Within r²SCAN+rVV10, a Coᵢ center in α-MoTe₂ (remark: this charge state isn't settled) is found to have a shortest Co–Mo separation, defect charge +1 of 2.36 Å.